Calculated properties

* Ni2In in Fd-3m, on the lattice of Cu2In: HISS (remark: doubtful: the run may have ended in a false, metastable or unconverged electronic or spin state) lowest optical-branch frequency at the BZ center (negative for an imaginary mode) -89.84 cm-1
* Ga3 In2 N5 in R3m, no. 160: DFT-r2SCAN lowest optical-branch frequency at the BZ center (negative for an imaginary mode) 58.94 cm-1, lattice thermal conductivity at 300 K, averaged over x, y and z 54.26 W/m-K, basal-plane (⊥ c) lattice thermal conductivity at T = 300 K 66.25 W/m-K, κ_l,avg (300 K, no isotope scattering) 57.57 W/m-K
* α-germanium monoselenide in Pnma, no. 62, -1.5% biaxial strain in the (001) plane, other dimensions held: r2SCAN+rVV10 strain-induced change in total energy 2.864 meV/atom, mean in-plane stress (negative in compression) -1.345 GPa
* Hf1 Mg1 Pd2 in Fm-3m, no. 225: SOGGA lowest optical-branch frequency at the BZ center (negative for an imaginary mode) 105.8 cm-1
* Ga5 P4 Sb1 in R3m, no. 160: DFT-r2SCAN (remark: doubtful: the gap is so narrow that the bands may be inverted) hole effective mass (harmonic mean over directions) 0.203 m_0
* C1 N3 Zr4 in R-3m, no. 166, +1.5% shear strain between [0001] and [1-100]: DFT-HSE06 density of states N(E) averaged over approximately E_F ± 0.2 eV 0.253 states/eV per atom, strain-induced change in total energy 1.598 meV/atom, shear stress τ 2.838 GPa
* Ca1 H1 P1 Zn1 in R-3m, no. 166: PBEsol+D3(BJ) V/N 15.6 A^3/atom
* Al1 Mg1 Ni2 in P4/mmm, no. 123: DFT-HSE06 V/N 12.7 A^3/atom